Calculated properties

compound, symmetry, method, ΔE_f [eV per atom], measured
URuSb, P-62m, r2SCAN, -0.51, -
sodium lithium aluminum selenide Na4LiAlSe4, "I-4, no. 82", r2SCAN, -1.16, -
lithium manganese bromide Li2MnBr4, "Cmmm, no. 65", r²SCAN+rVV10, -1.51, -
cesium lead oxide Cs2Pb2O5, "C2/m, no. 12", r2SCAN, -1.15, -
rubidium hydrogen sulfide, "P21/m, no. 11", r2SCAN, -0.91, RbSH (R-3m): formation enthalpy = -268.2 kJ/mol (298 K)
LaThN2Cl, P3m1, r²SCANh, -2.19, -
lanthanum disilicide, "P42/mmc, no. 131", r2SCAN, -0.69, LaSi2 (I41/amd): formation enthalpy = -183 kJ/mol (298 K)
CuK5O2Te, "P4/mmm, no. 123", r²SCAN+rVV10, -1.24, -
molybdenum dichloride, "P-1, no. 2", r²SCAN+U+rVV10, -0.98, MoCl2 (Cmce): formation enthalpy = -67.4 kcal/mol (298 K)
Zr3B4H3, R-3m, PBE, -0.69, -
barium nickel oxide Ba3NiO5, "I4/mcm, no. 140", r2SCAN, -2.24, -
Ba2MnSbO6, Fm-3m, PBE, -2.12, -
NiPdPt, Imm2, PBE, -0.02, -
HgTi2OTe2, P4/mmm, r2SCAN, -1.37, -
lanthanum selenide La8Se7, "Fm-3m, no. 225", r2SCAN, -2.07, -
MnV2O5, P-1, PBE+U, -2.37, -
WTeSe, "R3m, no. 160", rev-vdW-DF2, -0.27, -
cobalt tin antimonide CoSnSb, "Pmn21, no. 31", r2SCAN, 0.04, -
europium manganese silicide EuMnSi, "P63/mmc, no. 194", r2SCAN, -0.38, -
magnesium vanadium oxide Mg3V2O6, "C2/m, no. 12", r²SCAN+rVV10, -2.81, -
K2MgH4, I4/mmm, PBE, -0.26, -
Hf-Os-Pd compound Hf4Os3Pd, "Im-3m, no. 229", PBE, -0.64, -
sodium manganese fluoride NaMnF4, "P21/c, no. 14", r²SCAN+U, -2.92, -
SnPS3, Pc, r2SCAN, -0.41, -